When NiAu (#129) (at p = 4 GPa) is calculated with WC, the magnetic moment per atom is 0.2 μB/atom.
When Mn2As (dimanganese arsenide) (#129) (uniaxial strain ε = +1% along [100]) is calculated with mTASK, the magnetic moment per atom is 2.8 μB/atom.